Within r²SCAN, CdS2O7 (space group P-1) (remark: doubtful: it includes the strain energy of another functional's geometry) is found to have a heat of formation of -1.45 eV atom⁻¹.
Within MACE-MPA-0 (machine-learned potential), Ni2RuAlC (space group P4/mmm) is found to have a heat of formation of -0.17 eV atom⁻¹.